Computed values

HSE06 gives Ca substituting for Mg in MgSnPAs [I212121] (1 in 10) (remark: doubtful: it includes the strain energy of another functional's geometry) a substitution energy E_sub of -0.30 eV. r2SCAN predicts that I replacing Te in A15 Nb3Te (1 of 8 replaced) has a substitution energy E_sub of 2.19 eV. r2SCAN gives Ge replacing Ga (next to 2 N) in Ga3NAs2 [C222_1, No. 20] (1 of 12 replaced) a substitution energy E_sub of 1.75 eV. r2SCAN gives As replacing Se in Pb4SSe2Te [Cmmm, No. 65] (1 of 8 replaced) a substitution energy E_sub of 1.81 eV. AM05 gives Sb replacing Se (3-fold site) in Cs2BaCd2Se4 [C2/m, No. 12] (1 of 12 replaced) (remark: doubtful: it includes the strain energy of another functional's geometry) a substitution energy E_sub of 2.31 eV. r2SCAN predicts that Bi replacing Sb (site 2 of 2) in In2PSb [P1, No. 1] (1 of 9 replaced) has a substitution energy E_sub of 0.41 eV. LDA gives Cd replacing In (site 1 of 2) in Pd12CuIn3 [P4/mmm, No. 123] (1 of 6 replaced) (remark: doubtful: it includes the strain energy of another functional's geometry) a substitution energy E_sub of 0.91 eV. PBEsol predicts that As substituting for O (2-fold site) in ZnMoO4 [P2/c] (1 in 16) has a substitution energy E_sub of 5.48 eV. LDA gives Cd substituting for Sn in YZnSn [P63/mmc] (1 in 12) (remark: doubtful: it includes the strain energy of another functional's geometry) a substitution energy E_sub of 0.86 eV. PET-OMAD-S (machine-learned potential) predicts that Te replacing Sb (site 2 of 2) in Ga4As3Sb [Cm, No. 8] (1 of 6 replaced) has a substitution energy E_sub of -0.24 eV. r2SCAN+SOC predicts that Hg replacing Ga (3-fold site) in SrGa6 [P4/mmm, No. 123] (1 of 24 replaced) (remark: doubtful: it includes the strain energy of another functional's geometry) has a substitution energy E_sub of 0.10 eV. r2SCAN+rVV10 gives P replacing O (site 1 of 5) in InVO4-I (1 of 32 replaced) a substitution energy E_sub of 6.56 eV.